Calculated properties

With LAK on r2SCAN geometries, we obtain for AlP (space group F-43m) doped with 7.6×10²⁰ cm⁻³ Te occupying 3.12% of the P sublattice (neutral dopants arranged periodically, fixed undoped r2SCAN cell, without spin-orbit interaction) (remark: the same calculation in HSE06 missed its lab check) an electron optical effective mass of 0.441 m0 and an ω_p (unscreened) of 1.54 eV.